Relaxed structures from a DFT study of Y on Al's site at the threading edge (a-type) dislocation in AlN (P63mc)

They can include metastable forms and reference structures, such as a clean host or a free molecule. Learned potentials proposed many of the starting structures, and made any amorphous part.

The defect in the perfect supercell (Al335N336Y), relaxed in r2SCAN:
672
Lattice="17.088 -18.8346 0 20.1949 18.8346 0 0 0 9.9566" pbc="T T T"
N 15.538 -14.343 1.889
N 18.638 -14.342 1.889
N 21.754 -14.347 1.881
N 10.87 -11.657 1.884
N 23.307 -11.656 1.884
N 13.972 -11.649 1.887
N 17.088 -11.649 1.881
N 20.204 -11.648 1.887
N 9.319 -8.968 1.884
N 12.423 -8.962 1.884
N 15.533 -8.962 1.884
N 18.644 -8.962 1.884
N 21.754 -8.961 1.884
N 24.858 -8.967 1.884
N 7.768 -6.28 1.884
N 10.873 -6.275 1.884
N 13.98 -6.274 1.884
N 17.089 -6.274 1.884
N 20.197 -6.274 1.884
N 23.304 -6.274 1.884
N 26.409 -6.278 1.884
N 29.514 -6.281 1.884
N 6.217 -3.592 1.884
N 9.323 -3.587 1.884
N 12.429 -3.585 1.884
N 15.535 -3.585 1.884
N 18.642 -3.585 1.884
N 21.749 -3.585 1.884
N 24.855 -3.586 1.884
N 27.96 -3.589 1.884
N 31.065 -3.593 1.884
N 1.561 -0.898 1.889
N 4.668 -0.901 1.881
N 7.773 -0.897 1.884
N 10.878 -0.896 1.884
N 13.983 -0.895 1.884
N 17.089 -0.895 1.884
N 20.195 -0.895 1.884
N 23.3 -0.896 1.884
N 26.405 -0.896 1.884
N 29.509 -0.898 1.884
N 32.614 -0.902 1.881
N 35.722 -0.898 1.889
N 3.112 1.787 1.889
N 6.228 1.797 1.887
N 9.33 1.796 1.884
N 12.433 1.795 1.884
N 15.537 1.794 1.884
N 18.642 1.794 1.884
N 21.746 1.794 1.884
N 24.851 1.794 1.884
N 27.954 1.795 1.885
N 31.055 1.796 1.887
N 34.171 1.787 1.889
N 7.773 4.487 1.884
N 10.878 4.485 1.884
N 13.983 4.484 1.884
N 17.089 4.484 1.884
N 20.194 4.484 1.884
N 23.3 4.484 1.884
N 26.405 4.485 1.884
N 29.51 4.486 1.884
N 32.618 4.487 1.881
N 9.324 7.176 1.884
N 12.429 7.174 1.884
N 15.535 7.173 1.884
N 18.641 7.173 1.884
N 21.747 7.173 1.884
N 24.853 7.173 1.884
N 27.959 7.175 1.884
N 10.875 9.865 1.884
N 13.981 9.861 1.884
N 17.088 9.861 1.884
N 20.195 9.861 1.884
N 23.301 9.862 1.884
N 26.408 9.862 1.884
N 15.532 12.548 1.884
N 18.641 12.55 1.884
N 24.857 12.548 1.884
N 21.748 12.55 1.884
N 17.083 15.233 1.887
N 20.195 15.241 1.881
N 23.306 15.234 1.887
N 17.088 -17.041 2.118
Al 13.978 -15.246 2.466
Al 17.088 -15.222 2.544
Al 20.198 -15.245 2.466
Al 12.423 -12.553 2.474
Al 21.754 -12.552 2.474
Al 15.531 -12.541 2.471
Al 18.645 -12.54 2.471
Al 10.872 -9.863 2.473
Al 13.977 -9.855 2.474
Al 17.088 -9.856 2.472
Al 20.2 -9.855 2.474
Al 23.305 -9.862 2.473
Al 26.41 -9.865 2.474
Al 9.321 -7.175 2.473
Al 12.426 -7.17 2.474
Al 15.534 -7.169 2.473
Al 18.643 -7.169 2.473
Al 21.751 -7.169 2.474
Al 24.856 -7.173 2.473
Al 27.961 -7.177 2.473
Al 4.667 -4.493 2.475
Al 7.771 -4.487 2.473
Al 10.876 -4.482 2.473
Al 13.982 -4.481 2.473
Al 17.089 -4.481 2.473
Al 20.195 -4.481 2.473
Al 23.302 -4.482 2.474
Al 26.407 -4.485 2.473
Al 29.512 -4.488 2.473
Al 3.119 -1.805 2.471
Al 6.221 -1.798 2.473
Al 9.326 -1.794 2.473
Al 12.431 -1.793 2.473
Al 15.536 -1.792 2.473
Al 18.642 -1.792 2.473
Al 21.747 -1.792 2.473
Al 24.853 -1.793 2.473
Al 27.957 -1.795 2.473
Al 31.061 -1.798 2.472
Al 34.164 -1.805 2.471
Al 1.576 0.884 2.544
Al 4.676 0.892 2.471
Al 7.778 0.896 2.475
Al 10.881 0.897 2.474
Al 13.985 0.898 2.474
Al 17.089 0.898 2.473
Al 20.194 0.898 2.474
Al 23.299 0.897 2.474
Al 26.402 0.897 2.474
Al 29.505 0.895 2.475
Al 32.607 0.892 2.471
Al 35.708 0.884 2.544
Al 6.22 3.591 2.474
Al 9.326 3.589 2.473
Al 12.431 3.588 2.473
Al 15.536 3.587 2.473
Al 18.642 3.587 2.473
Al 21.747 3.587 2.473
Al 24.852 3.588 2.473
Al 27.958 3.588 2.474
Al 31.064 3.59 2.474
Al 7.771 6.28 2.474
Al 10.876 6.278 2.474
Al 13.982 6.277 2.473
Al 17.088 6.277 2.473
Al 20.194 6.277 2.473
Al 23.3 6.277 2.473
Al 26.406 6.278 2.474
Al 29.512 6.279 2.474
Al 12.427 8.967 2.474
Al 15.534 8.966 2.473
Al 18.641 8.966 2.473
Al 21.748 8.966 2.473
Al 24.855 8.966 2.473
Al 27.962 8.968 2.474
Al 13.978 11.654 2.474
Al 17.087 11.654 2.473
Al 20.195 11.654 2.474
Al 23.302 11.655 2.473
Al 26.411 11.655 2.474
Al 15.528 14.341 2.475
Al 18.641 14.343 2.474
Al 21.749 14.343 2.474
Al 20.195 17.037 2.466
N 13.974 -15.243 4.364
N 17.088 -15.222 4.439
N 20.202 -15.243 4.364
N 12.424 -12.553 4.373
N 21.753 -12.552 4.373
N 15.531 -12.54 4.368
N 18.646 -12.54 4.368
N 10.873 -9.863 4.373
N 13.979 -9.856 4.373
N 17.089 -9.857 4.373
N 20.199 -9.855 4.373
N 23.304 -9.863 4.373
N 26.41 -9.865 4.373
N 9.322 -7.175 4.373
N 12.427 -7.17 4.373
N 15.535 -7.169 4.373
N 18.642 -7.169 4.373
N 21.75 -7.169 4.373
N 24.855 -7.174 4.373
N 27.961 -7.177 4.373
N 4.667 -4.492 4.373
N 7.771 -4.487 4.373
N 10.876 -4.483 4.373
N 13.982 -4.481 4.373
N 17.089 -4.481 4.373
N 20.195 -4.481 4.373
N 23.301 -4.482 4.373
N 26.406 -4.485 4.373
N 29.511 -4.488 4.373
N 3.118 -1.805 4.368
N 6.221 -1.797 4.373
N 9.326 -1.794 4.373
N 12.431 -1.793 4.373
N 15.536 -1.792 4.373
N 18.642 -1.792 4.373
N 21.747 -1.792 4.373
N 24.852 -1.793 4.373
N 27.957 -1.796 4.373
N 31.062 -1.798 4.373
N 34.164 -1.806 4.369
N 1.575 0.885 4.439
N 4.676 0.893 4.368
N 7.778 0.895 4.373
N 10.88 0.897 4.373
N 13.984 0.898 4.373
N 17.089 0.898 4.373
N 20.194 0.898 4.373
N 23.299 0.897 4.373
N 26.403 0.896 4.373
N 29.505 0.895 4.373
N 32.607 0.892 4.369
N 35.708 0.884 4.44
N 6.219 3.59 4.373
N 9.325 3.588 4.373
N 12.43 3.588 4.373
N 15.536 3.587 4.373
N 18.641 3.587 4.373
N 21.747 3.587 4.373
N 24.853 3.587 4.373
N 27.958 3.588 4.373
N 31.064 3.589 4.373
N 7.77 6.28 4.373
N 10.876 6.278 4.373
N 13.982 6.277 4.373
N 17.088 6.277 4.373
N 20.194 6.277 4.373
N 23.301 6.277 4.373
N 26.407 6.278 4.373
N 29.513 6.279 4.373
N 12.427 8.967 4.373
N 15.534 8.966 4.373
N 18.641 8.966 4.373
N 21.748 8.966 4.373
N 24.855 8.967 4.373
N 27.962 8.968 4.373
N 13.978 11.655 4.373
N 17.087 11.655 4.373
N 20.195 11.655 4.373
N 23.303 11.655 4.373
N 26.412 11.655 4.373
N 15.528 14.342 4.373
N 18.64 14.344 4.373
N 21.749 14.344 4.373
N 20.195 17.032 4.364
Al 17.088 -17.041 4.985
Al 15.514 -14.329 4.965
Al 18.663 -14.329 4.965
Al 21.755 -14.346 4.962
Al 10.87 -11.657 4.963
Al 17.088 -11.651 4.962
Al 23.306 -11.656 4.963
Al 13.975 -11.649 4.96
Al 20.202 -11.648 4.96
Al 9.319 -8.968 4.962
Al 12.424 -8.963 4.962
Al 15.534 -8.962 4.962
Al 18.643 -8.962 4.962
Al 21.753 -8.962 4.962
Al 24.858 -8.967 4.962
Al 7.768 -6.28 4.962
Al 10.874 -6.276 4.962
Al 13.981 -6.274 4.962
Al 17.089 -6.274 4.962
Al 20.196 -6.274 4.962
Al 23.304 -6.275 4.962
Al 26.409 -6.278 4.962
Al 29.514 -6.281 4.962
Al 6.218 -3.591 4.962
Al 9.323 -3.587 4.962
Al 12.429 -3.586 4.962
Al 15.535 -3.585 4.962
Al 18.642 -3.585 4.962
Al 21.748 -3.585 4.962
Al 24.854 -3.586 4.962
Al 27.959 -3.589 4.962
Al 31.065 -3.592 4.962
Al 1.561 -0.926 4.965
Al 4.667 -0.901 4.962
Al 7.773 -0.898 4.962
Al 10.878 -0.896 4.962
Al 13.983 -0.896 4.962
Al 17.089 -0.895 4.962
Al 20.195 -0.895 4.962
Al 23.3 -0.896 4.962
Al 26.405 -0.897 4.962
Al 29.51 -0.899 4.962
Al 32.616 -0.901 4.962
Al 35.722 -0.926 4.965
Al 3.136 1.802 4.965
Al 6.227 1.794 4.96
Al 9.329 1.795 4.962
Al 12.432 1.794 4.962
Al 15.537 1.794 4.962
Al 18.642 1.794 4.963
Al 21.747 1.794 4.963
Al 24.851 1.794 4.962
Al 27.954 1.794 4.962
Al 31.056 1.793 4.96
Al 34.148 1.801 4.965
Al 7.773 4.486 4.963
Al 10.878 4.485 4.963
Al 13.983 4.484 4.963
Al 17.089 4.484 4.963
Al 20.194 4.484 4.963
Al 23.3 4.484 4.963
Al 26.405 4.484 4.963
Al 29.511 4.486 4.963
Al 32.616 4.488 4.962
Al 9.324 7.176 4.963
Al 12.429 7.174 4.963
Al 15.535 7.173 4.963
Al 18.641 7.173 4.963
Al 21.748 7.173 4.963
Al 24.854 7.174 4.963
Al 27.96 7.175 4.963
Al 10.875 9.865 4.962
Al 13.98 9.862 4.962
Al 17.087 9.862 4.963
Al 20.195 9.862 4.963
Al 23.302 9.862 4.963
Al 26.409 9.863 4.962
Al 15.531 12.549 4.962
Al 24.858 12.55 4.962
Al 18.64 12.55 4.963
Al 21.749 12.55 4.963
Al 17.082 15.235 4.96
Al 20.195 15.239 4.963
Al 23.308 15.236 4.96
N 15.503 -14.322 6.849
N 18.674 -14.322 6.849
N 1.561 -0.939 6.849
N 35.722 -0.939 6.849
N 3.147 1.808 6.849
N 34.136 1.808 6.849
N 21.759 -14.344 6.864
N 10.868 -11.655 6.862
N 17.088 -11.651 6.864
N 23.309 -11.654 6.862
N 13.97 -11.644 6.858
N 20.207 -11.643 6.858
N 9.318 -8.968 6.862
N 12.422 -8.961 6.861
N 15.533 -8.961 6.862
N 18.644 -8.961 6.861
N 21.755 -8.96 6.861
N 24.859 -8.966 6.862
N 7.768 -6.28 6.862
N 10.873 -6.275 6.861
N 13.98 -6.274 6.862
N 17.089 -6.273 6.862
N 20.197 -6.273 6.862
N 23.305 -6.274 6.862
N 26.409 -6.278 6.862
N 29.514 -6.281 6.862
N 6.218 -3.592 6.862
N 9.323 -3.587 6.862
N 12.429 -3.585 6.862
N 15.535 -3.585 6.862
N 18.642 -3.585 6.862
N 21.749 -3.585 6.862
N 24.855 -3.586 6.862
N 27.96 -3.589 6.862
N 31.065 -3.593 6.862
N 4.667 -0.9 6.864
N 7.774 -0.897 6.861
N 10.878 -0.896 6.862
N 13.984 -0.896 6.862
N 17.089 -0.895 6.862
N 20.195 -0.895 6.862
N 23.3 -0.896 6.862
N 26.405 -0.897 6.862
N 29.509 -0.899 6.862
N 32.616 -0.901 6.864
N 6.233 1.796 6.858
N 9.331 1.796 6.861
N 12.433 1.795 6.862
N 15.537 1.794 6.862
N 18.642 1.794 6.862
N 21.746 1.794 6.862
N 24.85 1.794 6.862
N 27.952 1.795 6.861
N 31.05 1.795 6.858
N 7.775 4.487 6.862
N 10.879 4.485 6.862
N 13.984 4.484 6.862
N 17.089 4.484 6.862
N 20.194 4.484 6.862
N 23.299 4.484 6.862
N 26.404 4.485 6.862
N 29.508 4.486 6.862
N 32.612 4.49 6.864
N 9.325 7.177 6.862
N 12.429 7.174 6.862
N 15.535 7.173 6.862
N 18.641 7.172 6.862
N 21.747 7.173 6.862
N 24.853 7.173 6.862
N 27.959 7.175 6.862
N 10.876 9.865 6.862
N 13.98 9.861 6.862
N 17.087 9.861 6.862
N 20.195 9.861 6.862
N 23.301 9.861 6.862
N 26.408 9.862 6.862
N 15.531 12.546 6.861
N 18.64 12.548 6.862
N 21.749 12.548 6.862
N 24.858 12.547 6.861
N 17.08 15.229 6.858
N 20.195 15.234 6.864
N 23.309 15.229 6.858
N 17.088 -17.041 6.952
Al 17.088 -15.168 7.404
Al 1.622 0.857 7.404
Al 35.661 0.857 7.404
Al 13.971 -15.242 7.453
Al 20.205 -15.241 7.453
Al 12.422 -12.55 7.45
Al 15.523 -12.533 7.454
Al 18.653 -12.532 7.454
Al 21.755 -12.549 7.45
Al 10.872 -9.862 7.451
Al 13.976 -9.853 7.451
Al 17.088 -9.854 7.451
Al 20.201 -9.852 7.451
Al 23.305 -9.861 7.451
Al 26.41 -9.865 7.451
Al 9.321 -7.175 7.451
Al 12.426 -7.169 7.451
Al 15.534 -7.168 7.452
Al 18.643 -7.168 7.451
Al 21.751 -7.168 7.451
Al 24.856 -7.173 7.451
Al 27.961 -7.177 7.451
Al 4.668 -4.496 7.451
Al 7.771 -4.487 7.451
Al 10.876 -4.482 7.451
Al 13.982 -4.481 7.452
Al 17.089 -4.48 7.452
Al 20.195 -4.48 7.452
Al 23.302 -4.481 7.451
Al 26.407 -4.485 7.451
Al 29.511 -4.488 7.451
Al 3.121 -1.816 7.454
Al 6.223 -1.799 7.451
Al 9.326 -1.794 7.452
Al 12.431 -1.792 7.452
Al 15.536 -1.792 7.452
Al 18.642 -1.792 7.452
Al 21.747 -1.792 7.452
Al 24.852 -1.793 7.452
Al 27.956 -1.796 7.452
Al 31.06 -1.799 7.451
Al 34.162 -1.816 7.454
Al 4.687 0.895 7.454
Al 7.782 0.897 7.451
Al 10.882 0.897 7.451
Al 13.985 0.898 7.452
Al 17.089 0.898 7.452
Al 20.194 0.898 7.452
Al 23.298 0.897 7.452
Al 26.401 0.897 7.451
Al 29.501 0.896 7.451
Al 32.596 0.895 7.454
Al 6.223 3.589 7.45
Al 9.327 3.588 7.451
Al 12.431 3.588 7.451
Al 15.536 3.587 7.452
Al 18.642 3.587 7.452
Al 21.747 3.587 7.452
Al 24.852 3.587 7.451
Al 27.956 3.588 7.451
Al 31.06 3.588 7.45
Al 7.772 6.281 7.451
Al 10.877 6.278 7.451
Al 13.982 6.277 7.452
Al 17.088 6.277 7.452
Al 20.194 6.277 7.452
Al 23.3 6.277 7.452
Al 26.406 6.278 7.451
Al 29.512 6.28 7.451
Al 12.427 8.966 7.451
Al 15.534 8.965 7.451
Al 18.641 8.965 7.451
Al 21.748 8.965 7.451
Al 24.855 8.966 7.451
Al 27.962 8.968 7.451
Al 13.977 11.653 7.451
Al 17.086 11.653 7.451
Al 20.195 11.653 7.451
Al 23.303 11.654 7.451
Al 26.412 11.654 7.451
Al 15.527 14.338 7.451
Al 18.638 14.341 7.45
Al 21.752 14.341 7.45
Al 20.195 17.029 7.454
N 17.088 -14.965 9.261
N 17.089 -9.842 9.35
N 6.234 -1.805 9.35
N 31.049 -1.806 9.35
N 1.797 0.756 9.261
N 35.486 0.756 9.261
N 13.984 -15.249 9.36
N 20.193 -15.248 9.36
N 12.421 -12.55 9.351
N 15.507 -12.489 9.352
N 18.67 -12.488 9.352
N 21.756 -12.549 9.351
N 10.872 -9.862 9.351
N 23.306 -9.861 9.351
N 26.41 -9.865 9.351
N 13.971 -9.84 9.35
N 20.207 -9.84 9.35
N 9.323 -7.175 9.351
N 12.425 -7.165 9.351
N 15.534 -7.164 9.351
N 18.643 -7.164 9.351
N 21.753 -7.164 9.351
N 24.856 -7.173 9.351
N 27.96 -7.178 9.351
N 4.676 -4.507 9.35
N 7.775 -4.49 9.351
N 10.877 -4.482 9.351
N 13.983 -4.48 9.351
N 17.089 -4.479 9.351
N 20.196 -4.479 9.351
N 23.302 -4.48 9.351
N 26.405 -4.485 9.351
N 29.508 -4.491 9.351
N 3.151 -1.852 9.352
N 34.132 -1.853 9.352
N 9.33 -1.795 9.351
N 12.433 -1.792 9.351
N 15.537 -1.791 9.351
N 18.642 -1.791 9.351
N 21.747 -1.792 9.351
N 24.851 -1.793 9.351
N 27.952 -1.797 9.351
N 4.733 0.888 9.352
N 7.795 0.895 9.35
N 10.886 0.897 9.351
N 13.986 0.898 9.351
N 17.09 0.898 9.351
N 20.194 0.898 9.351
N 23.297 0.897 9.351
N 26.397 0.896 9.351
N 29.488 0.894 9.35
N 32.55 0.887 9.352
N 6.224 3.591 9.351
N 9.327 3.589 9.351
N 12.431 3.588 9.351
N 15.536 3.587 9.351
N 18.642 3.587 9.351
N 21.747 3.587 9.351
N 24.852 3.588 9.351
N 27.956 3.588 9.351
N 31.06 3.59 9.352
N 7.773 6.281 9.351
N 10.877 6.278 9.351
N 13.982 6.277 9.351
N 17.088 6.277 9.351
N 20.194 6.276 9.351
N 23.3 6.277 9.351
N 26.406 6.278 9.351
N 29.511 6.28 9.351
N 12.426 8.966 9.351
N 15.534 8.965 9.351
N 18.641 8.965 9.351
N 21.748 8.965 9.351
N 24.855 8.966 9.351
N 27.962 8.967 9.351
N 13.975 11.65 9.351
N 17.086 11.652 9.351
N 20.195 11.652 9.351
N 23.303 11.653 9.351
N 26.414 11.651 9.351
N 15.518 14.327 9.35
N 18.639 14.339 9.352
N 21.751 14.34 9.351
N 20.195 17.043 9.361
Y 17.089 -17.041 9.867
Al 15.513 -14.268 9.936
Al 18.664 -14.268 9.936
Al 21.758 -14.345 9.939
Al 10.867 -11.656 9.941
Al 23.31 -11.655 9.941
Al 13.959 -11.626 9.944
Al 17.088 -11.633 9.936
Al 20.218 -11.625 9.944
Al 9.318 -8.968 9.941
Al 12.419 -8.955 9.941
Al 15.531 -8.956 9.94
Al 18.646 -8.956 9.94
Al 21.758 -8.954 9.941
Al 24.859 -8.966 9.941
Al 7.769 -6.282 9.941
Al 10.872 -6.274 9.941
Al 13.98 -6.272 9.94
Al 17.089 -6.271 9.94
Al 20.197 -6.271 9.94
Al 23.305 -6.272 9.941
Al 26.409 -6.278 9.941
Al 29.513 -6.283 9.941
Al 6.222 -3.596 9.94
Al 9.325 -3.588 9.94
Al 12.429 -3.585 9.94
Al 15.536 -3.584 9.941
Al 18.642 -3.584 9.941
Al 21.749 -3.584 9.941
Al 24.854 -3.586 9.941
Al 27.958 -3.59 9.94
Al 31.061 -3.597 9.94
Al 1.613 -0.957 9.937
Al 35.67 -0.957 9.937
Al 4.683 -0.91 9.936
Al 7.78 -0.899 9.94
Al 10.881 -0.896 9.94
Al 13.984 -0.895 9.941
Al 17.089 -0.895 9.941
Al 20.194 -0.895 9.941
Al 23.299 -0.896 9.941
Al 26.403 -0.897 9.941
Al 29.503 -0.9 9.94
Al 32.6 -0.91 9.936
Al 3.189 1.772 9.936
Al 6.255 1.797 9.944
Al 9.338 1.795 9.941
Al 12.435 1.795 9.941
Al 15.538 1.794 9.941
Al 18.642 1.794 9.941
Al 21.746 1.794 9.941
Al 24.848 1.794 9.941
Al 27.945 1.795 9.941
Al 31.029 1.796 9.944
Al 34.095 1.772 9.936
Al 7.775 4.489 9.941
Al 10.879 4.486 9.941
Al 13.984 4.484 9.941
Al 17.089 4.484 9.941
Al 20.194 4.484 9.941
Al 23.299 4.484 9.941
Al 26.404 4.485 9.941
Al 29.508 4.488 9.941
Al 32.614 4.489 9.939
Al 9.325 7.177 9.941
Al 12.429 7.173 9.941
Al 15.535 7.173 9.941
Al 18.641 7.172 9.941
Al 21.747 7.173 9.941
Al 24.853 7.173 9.941
Al 27.959 7.175 9.941
Al 10.875 9.864 9.941
Al 13.979 9.859 9.941
Al 17.088 9.86 9.941
Al 20.194 9.86 9.941
Al 23.301 9.86 9.941
Al 26.409 9.86 9.941
Al 15.527 12.541 9.941
Al 18.641 12.547 9.941
Al 21.748 12.547 9.941
Al 24.862 12.541 9.941
Al 17.07 15.21 9.944
Al 20.195 15.236 9.939
Al 23.319 15.21 9.944
